First-principles data

At the r2SCAN level, vanadium disilicide (Fddd) shows a lightness (L*) of 76, a colour parameter a* of 0.00, a CIELAB b* of 6 and a C*ab of 6.